[HSE06 hybrid DFT] ordered Hg₀.₂₅Zn₀.₇₅Se₀.₁₂₅S₀.₁₂₅Te₀.₇₅ (Cm, monoclinic): heat of formation = -0.54 eV/atom